First-principles data

With HISS + one-dimensional multiphonon theory with HSE06 coupling, we obtain for Lu at the Hf position neighboring In at the Hf position in monoclinic hafnium(IV) oxide (total magnetic moment 0 μB for q = 0 and 1 μB for q = -1) (remark: one charge is never the lowest (negative U); the carrier changes its orbital on the way; one vibration describes it poorly; the host also self-traps holes; other routes probably dominate; such values missed their lab check badly, and real capture can be far faster) a direct multiphonon-emission cross section for valence-band hole capture at 300 K, q = -1 of 7.8e-21 cm².

With HISS + one-dimensional multiphonon theory with HSE06 coupling, we obtain for Sc at the Si position neighboring P at the C position in 4H-carborundum (P6_3mc, no. 186) (on the quasi-cubic site of C and the quasi-cubic site of Si, net spin 1 μB at charge +1 and 0 μB at charge 0) (remark: from an extrapolated curve; near or past the s-wave limit, so it only shows fast capture; such values missed their lab check badly, and real capture can be far faster) a direct multiphonon-emission cross section for valence-band hole capture at 300 K, q = 0 of 3e-14 cm².

With r²SCAN + one-dimensional multiphonon theory with HSE06 coupling, we obtain for Ti on Ga's site next to a vacancy of O in β-Ga2O3 (C2/m) (on the Ga site with 6 O neighbours at a mean 2.00 Å and the O site with 3 Ga neighbours at a mean 1.87 Å, net spin 0 μB at charge +1 and 1 μB at charge 0) (remark: the pair isn't bound at some charges; the host also self-traps holes; other routes probably dominate; such values missed their lab check badly, and real capture can be far faster) a direct multiphonon-emission cross section for valence-band hole capture at 300 K, q = 0 of 1.2e-23 cm².

Calculations on a Ga-site vacancy neighboring Mg at the Ga position in wurtzite gallium mononitride (total magnetic moment 2 μB for q = -2 and 1 μB for q = -3) with HISS + one-dimensional multiphonon theory with HSE06 coupling (remark: the pair isn't bound at some charges; such values missed their lab check badly, and real capture can be far faster) yield an electron trapping cross-section at 300 K, direct multiphonon mechanism, trap charge -2 before capture of 1.1e-21 cm².

With DD-r²SCAN + one-dimensional multiphonon theory with HSE06 coupling, we obtain for B on Si's site next to O on N's site in β-Si3N4 (P63/m) (on the N site with 3 Si neighbours at a mean 1.74 Å, net spin 1 μB at charge -1 and 0 μB at charge -2, in a metastable form at charge -1) (remark: one charge is never the lowest (negative U); the pair isn't bound at some charges; from an extrapolated curve; other routes probably dominate; such values missed their lab check badly, and real capture can be far faster) a direct multiphonon-emission cross section for valence-band hole capture at 300 K, q = -2 of 2e-23 cm².

With DD-r²SCAN + one-dimensional multiphonon theory with HSE06 coupling, we obtain for vanadium (V, which isn't a vacancy) on Ga's site in zinc-blende GaP (F-43m) (net spin 2 μB at charge 0 and 3 μB at charge -1) (remark: from an extrapolated curve; other routes probably dominate; such values missed their lab check badly, and real capture can be far faster) an electron trapping cross-section at 300 K, direct multiphonon mechanism, trap charge 0 before capture of 2.6e-19 cm².

Calculations on P at the O position in wurtzite zinc monoxide (total magnetic moment 1 μB for q = +4 and 0 μB for q = +3) with DD-r²SCAN + one-dimensional multiphonon theory with HSE06 coupling (remark: it has rearranged away from the named sites; one charge is never the lowest (negative U); the same atoms are lower as another defect; an unsure charge correction; one vibration describes it poorly; the repulsion is overstated; such values missed their lab check badly, and real capture can be far faster) yield a direct multiphonon-emission cross section for valence-band hole capture at 300 K, q = +3 of 5.8e-23 cm².

Calculations on Li on Zn's site next to N on O's site in InGaZnO4 (P2/m) (with its cations ordered, on the O site with 2 Ga + 2 Zn neighbours at a mean 2.03 Å, net spin 1 μB at charge -1 and 0 μB at charge -2) with DD-r²SCAN + one-dimensional multiphonon theory with HSE06 coupling (remark: the pair isn't bound at some charges; depends on where the coupling is taken; such values missed their lab check badly, and real capture can be far faster) yield an electron trapping cross-section at 300 K, direct multiphonon mechanism, trap charge -1 before capture of 2.6e-20 cm².

With HISS + one-dimensional multiphonon theory with HSE06 coupling, we obtain for a H interstitial in theta-aluminum(III) oxide (total magnetic moment 0 μB for q = +1 and 1 μB for q = 0) (remark: one charge is never the lowest (negative U); the carrier changes its orbital on the way; from an extrapolated curve; other routes probably dominate; such values missed their lab check badly, and real capture can be far faster) an electron trapping cross-section at 300 K, direct multiphonon mechanism, trap charge +1 before capture of 3.9e-15 cm².

With DD-r²SCAN + one-dimensional multiphonon theory with HSE06 coupling, we obtain for B on Al's site next to a vacancy of N in wurtzite AlN (P63mc) (net spin 0 μB at charge +1 and 1 μB at charge 0) (remark: other routes probably dominate; such values missed their lab check badly, and real capture can be far faster) an electron trapping cross-section at 300 K, direct multiphonon mechanism, trap charge +1 before capture of 1.2e-17 cm².

Calculations on a Li interstitial neighboring a substitutional Au atom in elemental silicon-I (total magnetic moment 3 μB for q = +1 and 2 μB for q = 0) with HISS + one-dimensional multiphonon theory with HSE06 coupling (remark: the spin is unsure; from an extrapolated curve; such values missed their lab check badly, and real capture can be far faster) yield a direct multiphonon-emission cross section for valence-band hole capture at 300 K, q = 0 of 2.3e-16 cm².

With DD-r²SCAN + one-dimensional multiphonon theory with HSE06 coupling, we obtain for N on O's site in MgO (Fm-3m) (net spin 1 μB at charge +4 and 0 μB at charge +3) (remark: it has rearranged away from the named sites; an unsure charge correction; the repulsion is overstated; such values missed their lab check badly, and real capture can be far faster) a direct multiphonon-emission cross section for valence-band hole capture at 300 K, q = +3 of 1.7e-24 cm².

With r²SCAN + one-dimensional multiphonon theory with HSE06 coupling, we obtain for B at the Si position in sinoite (disilicon dinitride oxide) (total magnetic moment 2 μB for q = +1 and 1 μB for q = 0) (remark: one charge would lose its carrier to a band; such values missed their lab check badly, and real capture can be far faster) a direct multiphonon-emission cross section for valence-band hole capture at 300 K, q = 0 of 6.2e-19 cm².

With DD-r²SCAN + one-dimensional multiphonon theory with HSE06 coupling, we obtain for a H interstitial neighboring an O-site vacancy in ordered Hf0.5Zr0.5O2 (Pc, no. 7) (2Hf+2Zr-coordinated O site (mean 2.19 Å), net spin polarization 1 μB in the 0 charge state and 0 μB in the -1 charge state, 0 state taken in its metastable configuration) (remark: one charge is never the lowest (negative U); one vibration describes it poorly; from an extrapolated curve; near or past the s-wave limit, so it only shows fast capture; such values missed their lab check badly, and real capture can be far faster) an electron trapping cross-section at 300 K, direct multiphonon mechanism, trap charge 0 before capture of 6.4e-14 cm².

Calculations on Sn at the Si position neighboring P at the Si position in alpha-quartz silicon(IV) oxide (P3_221, no. 154) (total magnetic moment 0 μB for q = +1 and 1 μB for q = 0) with r²SCAN + one-dimensional multiphonon theory with HSE06 coupling (remark: one vibration describes it poorly; such values missed their lab check badly, and real capture can be far faster) yield a direct multiphonon-emission cross section for valence-band hole capture at 300 K, q = 0 of 6.8e-21 cm².

Calculations on a Si-site vacancy in zircon (ZrSiO4) (net magnetization 0 μB (q = -2), 1 μB (q = -3), metastable geometry for q = -2) with r²SCAN + one-dimensional multiphonon theory with HSE06 coupling (remark: one charge is never the lowest (negative U); a lower electronic state was found; the carrier changes its orbital on the way; one vibration describes it poorly; near or past the s-wave limit, so it only shows fast capture; such values missed their lab check badly, and real capture can be far faster) yield a direct multiphonon-emission cross section for valence-band hole capture at 300 K, q = -3 of 4.7e-12 cm².

Calculations on Zn at the Zr position in monoclinic zirconium(IV) oxide (P2_1/c, no. 14) (total magnetic moment 1 μB for q = -1 and 0 μB for q = -2) with HSE06 + one-dimensional multiphonon theory (remark: one charge is never the lowest (negative U); the host also self-traps holes; from an extrapolated curve; other routes probably dominate; such values missed their lab check badly, and real capture can be far faster) yield a direct multiphonon-emission cross section for valence-band hole capture at 300 K, q = -2 of 1.2e-14 cm², a direct multiphonon-emission cross section for valence-band hole capture at 150 K, q = -2 of 2.7e-14 cm², a direct multiphonon-emission cross section for valence-band hole capture at 450 K, q = -2 of 6.9e-15 cm², a hole capture coefficient C_p at 300 K by direct multiphonon capture, initial charge state -2 of 7.5e-08 cm³/s and an activation energy of the hole capture cross section near 300 K for charge state -2 of -0.03 eV.

Calculations on Co at the Ti position in rutile titanium(IV) oxide (net magnetization 1 μB (q = 0), 2 μB (q = -1), metastable geometry for q = -1) with HSE06 + one-dimensional multiphonon theory (remark: the same atoms are lower as another defect; a lower electronic state was found; depends on the cell's size; the host also self-traps holes; other routes probably dominate; depends on where the coupling is taken; such values missed their lab check badly, and real capture can be far faster) yield a direct multiphonon-emission cross section for valence-band hole capture at 300 K, q = -1 of 6e-19 cm², a direct multiphonon-emission cross section for valence-band hole capture at 150 K, q = -1 of 8.1e-19 cm², a direct multiphonon-emission cross section for valence-band hole capture at 450 K, q = -1 of 5e-19 cm², a hole capture coefficient C_p at 300 K by direct multiphonon capture, initial charge state -1 of 4.3e-12 cm³/s and an activation energy of the hole capture cross section near 300 K for charge state -1 of -0.01 eV.

Calculations on Rh at the Ga position in ZB gallium monoarsenide (total magnetic moment 2 μB for q = 0 and 3 μB for q = -1) with HISS + one-dimensional multiphonon theory with HSE06 coupling (remark: the spin is unsure; the carrier changes its orbital on the way; from an extrapolated curve; other routes probably dominate; such values missed their lab check badly, and real capture can be far faster) yield a direct multiphonon-emission cross section for valence-band hole capture at 300 K, q = -1 of 6.7e-18 cm².

Calculations on Si at the La position in A-type lanthanum sesquioxide (net magnetization 1 μB (q = 0), 0 μB (q = -1), metastable geometry for q = -1) with DD-r²SCAN + one-dimensional multiphonon theory with HSE06 coupling (remark: one charge is never the lowest (negative U); depends on the cell's size; such values missed their lab check badly, and real capture can be far faster) yield an electron trapping cross-section at 300 K, direct multiphonon mechanism, trap charge 0 before capture of 1.7e-14 cm².

Calculations on C on O's site next to interstitial H in bixbyite In2O3 (Ia-3) (net spin 1 μB at charge +2 and 0 μB at charge +1) with DD-r²SCAN + one-dimensional multiphonon theory with HSE06 coupling (remark: it has rearranged away from the named sites; one charge is never the lowest (negative U); a lower electronic state was found; other routes probably dominate; such values missed their lab check badly, and real capture can be far faster) yield an electron trapping cross-section at 300 K, direct multiphonon mechanism, trap charge +2 before capture of 1e-14 cm².

Calculations on a substitutional P atom neighboring a substitutional P atom in diamond-cubic germanium (Fd-3m, no. 227) (total magnetic moment 0 μB for q = +2 and 1 μB for q = +1) with r²SCAN + one-dimensional multiphonon theory with HSE06 coupling (remark: the pair isn't bound at some charges; one charge would lose its carrier to a band; the carrier changes its orbital on the way; from an extrapolated curve; other routes probably dominate; such values missed their lab check badly, and real capture can be far faster) yield a direct multiphonon-emission cross section for valence-band hole capture at 300 K, q = +1 of 2.7e-23 cm².